Simulation summary

## AlNiPdHf (P-3m1, trigonal)
SevenNet-0 (machine-learned potential) results
c44: 34.44 GPa
Hill-averaged Poisson ratio: 0.390
longitudinal sound speed in the polycrystalline material: 4.620 km/s
polycrystalline transverse sound velocity: 1.961 km/s
Debye temperature from elastic constants: 262.8 K

## FeSc2Mg (P4/mmm, tetragonal)
r²SCAN results
remark: doubtful: differences from other cells or methods may come from unequal k-meshes, smearings or other settings
c44: 56.29 GPa

## MgCdZn4Te6 (P3m1)
PET-OMat-S+D3(BJ) (machine-learned potential) results
c44: 13.76 GPa
Hill-averaged Poisson ratio: 0.327
longitudinal sound speed in the polycrystalline material: 3.512 km/s
polycrystalline transverse sound velocity: 1.782 km/s
Debye temperature from elastic constants: 191.3 K

## Zn2CoFeV8 (I4/mmm, tetragonal)
GGA-PBEsol results
c44: 64.55 GPa
maximum local spin moment: 0.783 μB

## LuKO2 (P63/mmc, hexagonal), at p = 10 GPa
PET-OMat-S (machine-learned potential) results
c44: 52.85 GPa
Hill-averaged Poisson ratio: 0.270
longitudinal sound speed in the polycrystalline material: 5.481 km/s
polycrystalline transverse sound velocity: 3.076 km/s
Debye temperature from elastic constants: 422.4 K

## PdNiSrSi (R3m, rhombohedral)
SevenNet-l3i5 (machine-learned potential) results
c44: 19.40 GPa
Hill-averaged Poisson ratio: 0.329
longitudinal sound speed in the polycrystalline material: 4.360 km/s
polycrystalline transverse sound velocity: 2.201 km/s
Debye temperature from elastic constants: 270.2 K

## RhAuSe2 (P63/mmc, hexagonal)
GGA-PBEsol results
c44: 11.82 GPa
Hill-averaged Poisson ratio: 0.382
longitudinal sound speed in the polycrystalline material: 3.825 km/s
polycrystalline transverse sound velocity: 1.671 km/s
Debye temperature from elastic constants: 201.5 K

## PtNi6Ge4 (P3m1, trigonal)
PET-OMat-S (machine-learned potential) results
c44: 25.62 GPa
Hill-averaged Poisson ratio: 0.414
longitudinal sound speed in the polycrystalline material: 4.501 km/s
polycrystalline transverse sound velocity: 1.722 km/s
Debye temperature from elastic constants: 244.6 K

## Pt3Cr (P63/mmc, hexagonal)
MACE-MPA-0 (machine-learned potential) results
c44: 48.72 GPa
Hill-averaged Poisson ratio: 0.342
longitudinal sound speed in the polycrystalline material: 4.329 km/s
polycrystalline transverse sound velocity: 2.120 km/s
Debye temperature from elastic constants: 288.0 K

## TiCo5 (F-43m)
r²SCAN results
remark: doubtful
c44: 95.19 GPa
maximum local spin moment: 1.884 μB
Hill-averaged Poisson ratio: 0.305
longitudinal sound speed in the polycrystalline material: 5.943 km/s
polycrystalline transverse sound velocity: 3.145 km/s
Debye temperature from elastic constants: 459.6 K

## ordered HfIrCoGa0.5Al0.5 (P-4m2, tetragonal)
PET-OMat-S (machine-learned potential) results
c44: 88.54 GPa
Hill-averaged Poisson ratio: 0.356
longitudinal sound speed in the polycrystalline material: 4.499 km/s
polycrystalline transverse sound velocity: 2.126 km/s
Debye temperature from elastic constants: 288.7 K

## HgTaNi2 (P4/mmm)
SevenNet-l3i5 (machine-learned potential) results
c44: 31.92 GPa
Hill-averaged Poisson ratio: 0.394
longitudinal sound speed in the polycrystalline material: 3.572 km/s
polycrystalline transverse sound velocity: 1.493 km/s
Debye temperature from elastic constants: 202.4 K

## Au3Rb2CsSb2 (R-3m, rhombohedral)
PET-OMat-S (machine-learned potential) results
c44: 7.38 GPa
Hill-averaged Poisson ratio: 0.330
longitudinal sound speed in the polycrystalline material: 1.865 km/s
polycrystalline transverse sound velocity: 0.940 km/s
Debye temperature from elastic constants: 94.58 K

## CoRuSc4 (I422, tetragonal), at p = 4 GPa
PET-OMat-S (machine-learned potential) results
c44: 12.67 GPa
Hill-averaged Poisson ratio: 0.390
longitudinal sound speed in the polycrystalline material: 5.090 km/s
polycrystalline transverse sound velocity: 2.158 km/s
Debye temperature from elastic constants: 274.2 K

## Pd6Si (P4/mmm, tetragonal), lattice parameters set to Au6Si values
PET-OMat-S (machine-learned potential) results
c44: 22.00 GPa
Hill-averaged Poisson ratio: 0.334
longitudinal sound speed in the polycrystalline material: 3.245 km/s
polycrystalline transverse sound velocity: 1.619 km/s
Debye temperature from elastic constants: 206.2 K

## ordered CoGa0.8Al0.2 (P4/mmm, tetragonal)
GGA-PBEsol results
c44: 129.3 GPa
Hill-averaged Poisson ratio: 0.314
longitudinal sound speed in the polycrystalline material: 5.991 km/s
polycrystalline transverse sound velocity: 3.121 km/s
Debye temperature from elastic constants: 461.9 K

## FeNb8 (I4/mmm, tetragonal)
PET-OMat-S (machine-learned potential) results
c44: 15.99 GPa
Hill-averaged Poisson ratio: 0.423
longitudinal sound speed in the polycrystalline material: 5.075 km/s
polycrystalline transverse sound velocity: 1.849 km/s
Debye temperature from elastic constants: 240.9 K

## PbZn2AuBa (I4mm, tetragonal)
MACE-MPA-0 (machine-learned potential) results
c44: 15.30 GPa
Hill-averaged Poisson ratio: 0.363
longitudinal sound speed in the polycrystalline material: 2.556 km/s
polycrystalline transverse sound velocity: 1.184 km/s
Debye temperature from elastic constants: 133.8 K

## Co4MoTi3 (R-3m, rhombohedral)
EAM (force field) results
c44: 36.21 GPa
Hill-averaged Poisson ratio: 0.366
longitudinal sound speed in the polycrystalline material: 5.222 km/s
polycrystalline transverse sound velocity: 2.401 km/s
Debye temperature from elastic constants: 333.9 K

## Ti2Al3Ta2 (R-3m, rhombohedral)
EAM (force field) results
c44: 22.73 GPa
Hill-averaged Poisson ratio: 0.382
longitudinal sound speed in the polycrystalline material: 4.572 km/s
polycrystalline transverse sound velocity: 2.000 km/s
Debye temperature from elastic constants: 255.7 K

## Ti3N (P6322, hexagonal)
MACE-MPA-0 (machine-learned potential) results
c44: 64.38 GPa
Hill-averaged Poisson ratio: 0.291
longitudinal sound speed in the polycrystalline material: 6.923 km/s
polycrystalline transverse sound velocity: 3.759 km/s
Debye temperature from elastic constants: 519.6 K

## Cu3PSe4 (copper selenophosphate) (I-42m, tetragonal)
vdW-DF3-opt1 results
c44: 38.73 GPa
Hill-averaged Poisson ratio: 0.336
longitudinal sound speed in the polycrystalline material: 4.490 km/s
polycrystalline transverse sound velocity: 2.230 km/s
Debye temperature from elastic constants: 273.2 K

## Ni12In3Sn (P4/mmm)
SevenNet-l3i5 (machine-learned potential) results
c44: 74.26 GPa
Hill-averaged Poisson ratio: 0.343
longitudinal sound speed in the polycrystalline material: 4.973 km/s
polycrystalline transverse sound velocity: 2.433 km/s
Debye temperature from elastic constants: 346.1 K

## TiCuLa3S7 (P63, hexagonal)
SevenNet-0 (machine-learned potential) results
c44: 23.23 GPa
Hill-averaged Poisson ratio: 0.324
longitudinal sound speed in the polycrystalline material: 4.222 km/s
polycrystalline transverse sound velocity: 2.152 km/s
Debye temperature from elastic constants: 252.0 K

## ordered Mg0.8Cd0.2S0.8Te0.2 (I4/m, tetragonal)
SevenNet-l3i5 (machine-learned potential) results
c44: 35.40 GPa
Hill-averaged Poisson ratio: 0.278
longitudinal sound speed in the polycrystalline material: 5.506 km/s
polycrystalline transverse sound velocity: 3.054 km/s
Debye temperature from elastic constants: 371.3 K

## In6CoLa (P4/mmm, tetragonal)
PET-OMat-S (machine-learned potential) results
c44: 26.01 GPa
Hill-averaged Poisson ratio: 0.298
longitudinal sound speed in the polycrystalline material: 3.666 km/s
polycrystalline transverse sound velocity: 1.966 km/s
Debye temperature from elastic constants: 224.1 K

## ordered Cd0.5Zn0.5Se0.25Te0.75 (P3m1, trigonal)
Stillinger-Weber (force field) results
c44: 20.47 GPa
Hill-averaged Poisson ratio: 0.311
longitudinal sound speed in the polycrystalline material: 3.715 km/s
polycrystalline transverse sound velocity: 1.947 km/s
Debye temperature from elastic constants: 209.9 K

## Au2SnP2 (P-3m1)
PET-MAD-S 1.6 (machine-learned potential) results
c44: 55.47 GPa
Hill-averaged Poisson ratio: 0.372
longitudinal sound speed in the polycrystalline material: 3.439 km/s
polycrystalline transverse sound velocity: 1.554 km/s
Debye temperature from elastic constants: 193.6 K

## CrAs2 (chromium diarsenide) (P63/mmc, hexagonal)
PET-OMat-S (machine-learned potential) results
c44: 39.69 GPa
Hill-averaged Poisson ratio: 0.347
longitudinal sound speed in the polycrystalline material: 4.548 km/s
polycrystalline transverse sound velocity: 2.202 km/s
Debye temperature from elastic constants: 283.2 K

## Ag4FeSc5 (P4/mmm, tetragonal)
PET-OMat-S (machine-learned potential) results
c44: 42.99 GPa
Hill-averaged Poisson ratio: 0.327
longitudinal sound speed in the polycrystalline material: 4.556 km/s
polycrystalline transverse sound velocity: 2.309 km/s
Debye temperature from elastic constants: 287.7 K

## Sn5RhU (P4/mmm, tetragonal)
PET-OMat-S (machine-learned potential) results
c44: 16.02 GPa
Hill-averaged Poisson ratio: 0.357
longitudinal sound speed in the polycrystalline material: 3.244 km/s
polycrystalline transverse sound velocity: 1.531 km/s
Debye temperature from elastic constants: 178.2 K

## NpLi4O5 (I4/m, tetragonal)
GGA-PBEsol results
c44: 64.18 GPa
maximum local spin moment: 0.907 μB
Hill-averaged Poisson ratio: 0.233
longitudinal sound speed in the polycrystalline material: 5.294 km/s
polycrystalline transverse sound velocity: 3.123 km/s
Debye temperature from elastic constants: 483.0 K